Q: What does r2SCAN give for YAu4Al2 (Pnma)?
A: The average atomic basin volume of yttrium from Bader analysis is 14.8 Å³, the average atomic basin volume of gold from Bader analysis is 25.6 Å³ and the average atomic basin volume of aluminum from Bader analysis is 7.2 Å³.

Q: What does r2SCAN give for H3Na2Rb (Immm)?
A: The mean atoms-in-molecules (AIM) charge on Rb is 0.78 e, the mean atoms-in-molecules (AIM) charge on Na is 0.82 e and the mean atoms-in-molecules (AIM) charge on H is -0.81 e.

Task: estimate the r2SCAN result for Ca2Ir3O9 (Im-3).
Answer: nearest-neighbour bond length d(Ir–O) 1.94 angstrom and nearest-neighbour bond length d(Ca–O) 2.43 angstrom

Task: estimate the r2SCAN result for LaSiZn (I-4m2).
Answer: average interband contribution to Im(ε) in the 800–2500 nm range 21

Task: estimate the r2SCAN result for EuO7ScSi2 (C2).
Answer: mean atoms-in-molecules (AIM) charge on Eu 2.17 e, mean atoms-in-molecules (AIM) charge on Sc 2.18 e, mean atoms-in-molecules (AIM) charge on Si 3.32 e and mean atoms-in-molecules (AIM) charge on O -1.57 e

Q: What does HSE06 give for Cu2GeMnS2Te2 (C2)?
A: The calculated band gap is 1.29 eV.

Q: What does r2SCAN+rVV10 give for zirconium tetraiodide (C2/c)?
A: The ratio of bulk to shear moduli (K/G) is 1.69, the longitudinal sound velocity v_L is 2.10 km/s, the transverse sound velocity is 1.21 km/s, the average acoustic velocity is 1.34 km/s, the T_D is 116 K and the minimum phonon thermal conductivity is 0.21 W/mK.

Q: What does r2SCAN+U give for CrMg2O4 (C2/c)?
A: The valence band edge splitting ΔE_v between spin channels is 0.91 eV and the CBM offset between the two spin channels is 1.62 eV.